| Formula | Symmetry | Functional | Result |
|---|---|---|---|
| CoCs2Se4V | Fddd | r2SCAN+rVV10 | electron mass (along a) 3.4 m_e; electron mass (along c) 12 m_e |
| C5H8N4OS | P21/c | r2SCAN+rVV10 | electron mass (at 11° from a) 4.3 m_e; electron mass (along b) 7.0 m_e; electron mass (at 11° from the normal to the ab plane) 11 m_e |
| Na3AuTe2 | R-3c | r2SCAN+rVV10 | electron mass (in the ab plane) 1.3 m_e; electron mass (along c) 0.12 m_e |
| Ac2CaO6Zr | P21/c | DFT-r2SCAN | electron mass (along b) 1.2 m_e; electron mass (at 9° from the normal to the ab plane) 1.4 m_e; electron mass (at 9° from a) 4.0 m_e |
| AcH2O6Pu | P-1 | DFT-r2SCAN | electron mass (at 18° from a) 11 m_e; electron mass (at 19° from the normal to the ab plane) 14 m_e; electron mass (at 14° from the normal to the ac plane) 38 m_e |
| Li2MgO4Zr | I-4m2 | DFT-r2SCAN | electron mass (in the ab plane) 0.44 m_e; electron mass (along c) 14 m_e |
| K2NiF4-type potassium tetrafluoromanganate(II) | - | r2SCAN+U | electron mass (in the ab plane) 0.54 m_e; electron mass (along c) 0.59 m_e |
| InO8RbS2 | C2/m | DFT-r2SCAN | electron mass (along b) 0.48 m_e; electron mass (at 8° from a) 0.89 m_e; electron mass (at 8° from the normal to the ab plane) 1.3 m_e |